Computed values

* Cr₂Nb₁₃O₁₅ (space group C2/m, no. 12), double counting: following, bands: r2scan, kelvin: 600: r2SCAN+DMFT at 600 K, paramagnetic paramagnetic DMFT band gap 0.0 eV, DMFT local moment m_loc on long timescales 1.94 Bohr magnetons, instantaneous local moment from dynamical mean-field theory 2.45 Bohr magnetons
* AlMo₃N₆Ti (space group P6₃22, no. 182), double counting: fixed, bands: r2scan, kelvin: 600: r2SCAN+DMFT at 600 K with a fixed double counting, paramagnetic paramagnetic DMFT band gap 0.0 eV, effective mass enhancement from dynamical mean-field theory 1.11, DMFT Sommerfeld coefficient per mole of formula units 12.0 mJ/(mol K²), maximum persistent local moment μ_loc (one Cartesian component, paramagnetic DMFT) 0.17 Bohr magnetons, largest single-axis instantaneous local moment from dynamical mean-field theory 1.39 Bohr magnetons
* CrFe2P3 (space group Pnma), double counting: fixed, bands: pbesol, kelvin: 300: PBEsol+DMFT at 300 K with a fixed double counting, paramagnetic paramagnetic DMFT band gap 0.0 eV, effective mass enhancement from dynamical mean-field theory 2.25, DMFT Sommerfeld coefficient per mole of formula units 44.0 mJ/(mol K²), maximum persistent local moment μ_loc (one Cartesian component, paramagnetic DMFT) 0.93 Bohr magnetons, largest single-axis instantaneous local moment from dynamical mean-field theory 2.20 Bohr magnetons
* CN₂Ti (space group R3̄m, no. 166), double counting: fixed, bands: pbesol, kelvin: 600: PBEsol+DMFT at 600 K with a fixed double counting, paramagnetic paramagnetic DMFT band gap 0.0 eV, effective mass enhancement from dynamical mean-field theory 1.61, DMFT Sommerfeld coefficient per mole of formula units 5.3 mJ/(mol K²), maximum persistent local moment μ_loc (one Cartesian component, paramagnetic DMFT) 0.47 Bohr magnetons, largest single-axis instantaneous local moment from dynamical mean-field theory 1.64 Bohr magnetons
* AsFe₂P (space group P2₁/m, no. 11), double counting: fixed, kelvin: 600: PBEsol+DMFT at 600 K with a fixed double counting, paramagnetic paramagnetic DMFT band gap 0.0 eV, effective mass enhancement from dynamical mean-field theory 1.82, DMFT Sommerfeld coefficient per mole of formula units 21.4 mJ/(mol K²), maximum persistent local moment μ_loc (one Cartesian component, paramagnetic DMFT) 0.52 Bohr magnetons, largest single-axis instantaneous local moment from dynamical mean-field theory 1.75 Bohr magnetons
* Fe5Si2B (space group I4/mcm): PBEsol+DMFT at 600 K with a fixed double counting, paramagnetic paramagnetic DMFT band gap 0.0 eV, effective mass enhancement from dynamical mean-field theory 2.26, DMFT Sommerfeld coefficient per mole of formula units 70.0 mJ/(mol K²), largest single-axis instantaneous local moment from dynamical mean-field theory 1.98 Bohr magnetons, maximum persistent local moment μ_loc (one Cartesian component, paramagnetic DMFT) 1.07 Bohr magnetons
* La₅N₆Ni₂Sr (space group P4mm, no. 99), double counting: fixed, bands: pbesol, kelvin: 600: PBEsol+DMFT at 600 K with a fixed double counting, paramagnetic paramagnetic DMFT band gap 0.0 eV, effective mass enhancement from dynamical mean-field theory 2.18, DMFT Sommerfeld coefficient per mole of formula units 53.7 mJ/(mol K²), maximum persistent local moment μ_loc (one Cartesian component, paramagnetic DMFT) 0.50 Bohr magnetons, largest single-axis instantaneous local moment from dynamical mean-field theory 1.10 Bohr magnetons
* Al₄CoFe₃ (space group P4/mmm, no. 123), j: 0.65, double counting: fixed, bands: r2scan, kelvin: 600: r2SCAN+DMFT at 600 K with J = 0.65 eV and a fixed double counting, paramagnetic paramagnetic DMFT band gap 0.0 eV, maximum persistent local moment μ_loc (one Cartesian component, paramagnetic DMFT) 0.87 Bohr magnetons, largest single-axis instantaneous local moment from dynamical mean-field theory 1.76 Bohr magnetons